DFT results

fluorite CdF2, +1% biaxial strain in the (111) plane; PBE; wavenumber of the lowest-lying optical phonon at the Brillouin zone centre (negative if imaginary) 188.5 cm-1; average electronic part of the relative permittivity 2.819; static refractive index n(0) averaged over directions 1.679; birefringence n∥ − n⊥ relative to the optic axis 0.003; vs experimental value: unstrained CdF2 (Fm-3m): refractive index = 1.56 (at 589 nm, 298 K); unstrained CdF2 (fluorite, Fm-3m): electronic permittivity = 2.4 (80 K)
Al3GaO6 [Cm]; PBEsol (remark: without LO-TO splitting); ω_max(Γ) 796 cm-1
Ga4PbSi [R3m]; MACE-MPA-0 (machine-learned potential); volume 22.0 Å³ per atom
cubic perovskite KNbO3, +1% biaxial strain in the (001) plane; PBEsol; elastic strain energy 3.344 meV per atom; average in-plane stress (σxx + σyy)/2 (tensile > 0) 4.441 GPa
GeSi2N4 [P21/m], +1.5% shear strain between [010] and [100]; PBE; average electron effective mass 0.42 m₀
CuI [P4/nmm], -2% uniaxial strain along [110]; PET-OMAD-S+D3(BJ) (machine-learned potential); wavenumber of the lowest-lying optical phonon at the Brillouin zone centre (negative if imaginary) 22.95 cm-1
AlGa3O6 [R3], +3% biaxial strain in the (0001) plane, other dimensions held; PBE (remark: without LO-TO splitting); ω_max(Γ) 606 cm-1
GeSiO4 [C2], -1.5% uniaxial strain along [001]; LDA; theoretical energy gap 4.01 eV